Simulation summary

Within r2SCAN, an In atom occupying a Ti lattice site (In_Ti) in D022 TiAl₃ (1/16 substitution) is found to have a density of states within about 0.4 eV of the Fermi level of 0.419 states/eV per atom.
The (100) surface of Cu2HgSiS4 (I-42m) (8.1 Å film) was studied in PBEsol, where its mean distance to the nearest neighbour equals 2.216 Å, its distance between the film's outermost nuclei equals 7.835 Å and its shortest distance between two atoms equals 2.088 Å.
Within PBEsol, O substituting for F in LiNbF6 (R-3) (4.17% O) is found to have a calculated widest gap near the Fermi level of 3.239 eV and a calculated gap between filled and empty levels of 0.807 eV.
Within PBEsol, an Au₄GaSnSb₂(100) slab (I4/mmm, #139) (11.2 Å thick) is found to have a work function of 4.5 eV.
Within vdW-DF-cx, a neutral H interstitial defect (Hᵢ) in V₅B₂P (I4/mcm, #140) (relative to the pure elements, supercell of 32 atoms) (remark: doubtful: it includes the strain energy of another functional's geometry) is found to have a formation energy of -0.6 eV.
A (10-10) film of La6GaSn2 (about 7 Å thick (on the ordered crystal's own axes), with Sc for the outermost La) was studied in r2SCAN, where its calculated band gap equals 0.0 eV.
CdZn2STe2 (P3m1) was studied in PBEsol+D3(BJ), where its calculated widest gap near the Fermi level equals 0.583 eV and its calculated gap between filled and empty levels equals 0.583 eV.
A Ca atom occupying a Ba lattice site (Ca_Ba) in Ba₂Mg₁₇ (R3̄m, #166) (1/4 substitution) was studied in r²SCAN-L (remark: doubtful: it includes the strain energy of another functional's geometry), where its substitution energy equals 0.5 eV.